First-principles data

Y3NbO7 (P-1), (102) surface, ending in O over O and O, from the bulk band edges by DFT-r2SCAN → ionization potential 6.7 eV
orthorhombic gadolinium orthoaluminate(001) slab, 2 O termination above O by DFT-r2SCAN → filled surface states above valence top 0.45 eV, empty surface states below conduction bottom 0.47 eV, tensile surface stress averaged over directions 3.5 N/m
Sc2Se2S (C2/m, monoclinic), V_{Se} by DD-RSH-CAM (remark: further charges may be stable) → transition level above valence band (+2/+1) 1.75 eV, transition level below conduction band (+2/+1) 0.05 eV, transition level above valence band (+1/0) 1.79 eV, transition level below conduction band (+1/0) 0.01 eV
SrCaCuSi3 (Fmmm), (111) surface, ending in 2 Si over SrCa by DFT-r2SCAN → outer atoms move out from slab middle (Si) -0.17 Å
Sr3Zn2In4(100) slab (C2/m, monoclinic), a half-occupied layer of Sr termination above In by DFT-r2SCAN → tensile surface stress averaged over directions 0.1 N/m
TbAl2Si2(10-10) slab (P-3m1, trigonal), a half-occupied layer of Tb termination above AlSi by DFT-r2SCAN → tensile surface stress averaged over directions 0.9 N/m
Ca2YGa8(010) slab (Immm, orthorhombic), Ca2YGa8 termination above Ca2YGa8 by DFT-r2SCAN → outer atoms move out from slab middle (Ca) -0.03 Å, outer atoms move out from slab middle (Y) -0.34 Å
Ba3Mo2O2(PO4)4 (P-1) by r2SCAN+U → formation energy -2.8 eV per atom
Ba3SnO (Imma), (101) surface, ending in half a plane of Ba over Ba2Sn2 by r2SCAN+rVV10 → work function 2.3 eV
EuSnP (P4/nmm), neutral Sn vacancy, Sn-rich by r2SCAN+rVV10 → formation energy 1.5 eV
spinel trisilicon tetranitride, V_{N} by r2SCAN with HSE06 band edges → transition level above valence band (0/-1) 4.66 eV, transition level below conduction band (0/-1) 0.09 eV
titanium(IV) oxide-II(001) slab, O termination above Ti by DFT-r2SCAN → filled surface states above valence top 0.20 eV, tensile surface stress averaged over directions 0.4 N/m
MgMnRh4Ga2 (P4/mmm), (100) surface, ending in MnRh2Ga over MgRh2Ga and, on the other side, ending in MgRh2Ga over MnRh2Ga by DFT-r2SCAN → mean surface energy 1.90 J/m², mean tensile surface stress averaged over directions 2.4 N/m
aluminium orthophosphate-31(10-10) slab, O (out of 4 O) termination above AlPO, O, 3 O (out of 4 O) and AlPO3 by DFT-r2SCAN → filled surface states above valence top 3.10 eV, empty surface states below conduction bottom 0.67 eV, tensile surface stress averaged over directions 0.2 N/m
V3Mn2Ru(001) slab (P4/mmm, tetragonal), a half-occupied layer of Ru termination above V by DFT-r2SCAN → tensile surface stress averaged over directions 2.3 N/m
Sr3Pd3Zn(100) slab (Cmcm, orthorhombic), Sr3Pd3Zn termination above Sr3Pd3Zn by DFT-r2SCAN → outer atoms move out from slab middle (Zn) -0.24 Å
rock-salt VN (Fm-3m), dilute Zn solute by DFT-r2SCAN (remark: it replaces V; with a chemical potential of -1.42 eV for the replaced atom) → heat of solution from its element 1.36 eV
2H-silver cobaltite (P63/mmc, hexagonal), Li_{Ag}, defect formation energy minimized over growth conditions by r2SCAN with HSE06 band edges → formation energy with Fermi level at valence band top (charge 0) 1.31 eV
LiNb6Cl19 (Pmma, orthorhombic), V_{Nb}, Wyckoff 4j, x = 0.19, y = 0.5, z = 0.28 by DFT-HSE06 (remark: further charges may be stable) → transition level above valence band (0/-1) 1.24 eV, transition level below conduction band (0/-1) 0.44 eV
barium diselenide(20-1) slab (C2/c, monoclinic), Se termination above Ba, from the bulk band edges by r2SCAN+rVV10 → ionization potential 4.2 eV
V0.5Cr0.5B2 (P6/mmm), random alloy by DFT-r2SCAN → volume 8 Å³ per atom
Ca2AgBiS4 (Fmm2) by r2SCAN with HSE06 band edges → p type limit above valence band 0.55 eV
GdAuIn (P-62m), (11-21) surface, ending in 2 Au over 2 Gd by DFT-r2SCAN → work function 3.5 eV
Tl2GeTeO6 (R3, rhombohedral) by r2SCAN+rVV10 → layer electron affinity 2.39 eV, layer thickness between outermost nuclei 5.34 Å, layer strain when freed -0.3 %, layer spacing in the crystal 7.27 Å, shortest contact between layers 3.53 Å